Computed values

With DFT (r2SCAN), we obtain for Hf4SiC2Sb [P-6m2, #187] a centroid of the occupied Sb 5s PDOS (E_F = 0) of -10.28 eV, a Sb 5p orbital occupancy per atom of 3.5 and a centroid of the occupied Sb 5p PDOS (E_F = 0) of -3.95 eV. With DFT (r2SCAN), we obtain for GaTi4Se8 (gallium titanium selenide) [R-3m, #166] a centroid of the occupied Se 4p PDOS (E_F = 0) of -3.39 eV.